DFT results

[r²SCAN+rVV10] monoclinic NbSe2Cl2 (space group #12): net magnetization = 0.00 μ_B/atom
[r²SCAN] Rh2H3 (space group P-4m2) (remark: the magnetic order is undecided): net magnetization = 0.06 μ_B/atom
[r²SCAN] triclinic CsK2As6P5 (space group #1): net magnetization = 0.00 μ_B/atom
[r²SCAN] NaBeAs (space group P63/mmc): net magnetization = 0.00 μ_B/atom
[r²SCAN+rVV10] zincblende MgTe: net magnetization = 0.00 μ_B/atom
[r²SCAN+rVV10] monoclinic MoSe2 (space group #12): net magnetization = 0.00 μ_B/atom
[r²SCAN+rVV10] rhombohedral AlAsO3 (space group #148): net magnetization = 0.00 μ_B/atom
[r²SCAN] Pt4Zn3Ge3Si2 (space group P-43m): net magnetization = 0.00 μ_B/atom
[r²SCAN] monoclinic OsP3 (space group #14): net magnetization = 0.00 μ_B/atom
[r²SCAN] monoclinic CaTiOF4 (space group #7): net magnetization = 0.00 μ_B/atom
[r²SCAN] monoclinic K2YScO4 (space group #10): net magnetization = 0.00 μ_B/atom
[r²SCAN] orthorhombic LaSb2Te (space group #63): net magnetization = 0.00 μ_B/atom